First-principles data

crystal & symmetry & system & theory & mean distance to the nearest neighbour [Å] & distance between the film's outermost nuclei [Å] & shortest distance between two atoms [Å] \\
\hline
InSb$_2$Se(010) surface & P$\bar{1}$, No. 2 & d$_{slab}$ = 7.0 Å & HSE06 hybrid DFT & 2.743 & 4.981 & 2.668 \\
Ca$_3$Zn$_2$Ge$_4$(010) surface & C2/m, No. 12 & d$_{slab}$ = 8.4 Å & r2SCAN meta-GGA & 2.663 & 6.689 & 2.459 \\